Zn3GaN (Pm-3m) by GGA-PBEsol → incompressibility 98 GPa
AuCo₃ (Pm3̄m) by GGA-PBEsol (remark: without LO-TO splitting) → ω_max(Γ) 238 cm^-1